Computed values

detailed balance with unit sticking on optB88-vdW//rev-vdW-DF2 run on HN(CH3)2 adsorbed on Si-terminated CoSi2(111) (remark: the same calculation in rev-vdW-DF2 missed its lab check on binding energies) finished: log10 of the thermal desorption rate constant k_des in s⁻¹ at 200 °C = 4.8, log10 of the thermal desorption rate constant k_des in s⁻¹ at 300 °C = 6.8, log10 of the thermal desorption rate constant k_des in s⁻¹ at 400 °C = 8.3